{"compound": "Li7TaO6", "space_group": "#146", "system": "Pt_Li (site 1 of 3), 1/28 substitution", "method": "DFT (r2SCAN)", "total spin magnetic moment of the cell [μ_B]": 1, "highest spin magnetic moment among all atomic sites [μ_B]": 0.560}
{"compound": "CsAuSe2S", "space_group": "#15", "system": "(001) face, 7.0 Å slab", "method": "DFT (r2SCAN)", "IP [eV]": 5.03}
{"compound": "SnGe5Se3TeS2", "space_group": "Cm", "method": "DFT (r2SCAN)", "remark": "doubtful: it includes the strain energy of another functional's geometry", "energy relative to the composition-weighted average of SnGe5Se3Te3 and SnGe5Se3S3 in their Cm forms [meV/atom]": 0.422}
{"compound": "RaRhF6", "space_group": "#166", "method": "DFT (r2SCAN)", "remark": "doubtful: the run may have ended in a false, metastable or unconverged electronic or spin state", "D(E) averaged from about 0.2 eV below to about 0.2 eV above EF [states/eV per atom]": 0.699, "DOS spin polarization near EF [%]": -99.96}